DFT results

r2SCAN+U+rVV10 predicts that trigonal AgBr6CrK in #149 has a nearest-neighbour bond length d(Cr–Br) of 2.52 Å, a nearest-neighbour bond length d(Ag–Br) of 2.73 Å and a nearest-neighbour bond length d(K–Br) of 3.20 Å. r2SCAN gives Y2HfTaN4 in P2/m a nearest-neighbour bond length d(Ta–N) of 2.22 Å, a nearest-neighbour bond length d(Hf–N) of 2.25 Å and a nearest-neighbour bond length d(Y–N) of 2.40 Å.